Crystal; Symmetry; Functional; Longitudinal speed of sound in a polycrystal [km/s]; Transverse speed of sound in a polycrystal [km/s]; Elastic Debye temperature [K]
half-Heusler ZrNiGe; F-43m; PET-OMat-S (machine-learned potential); 5.767; 3.252; 419.4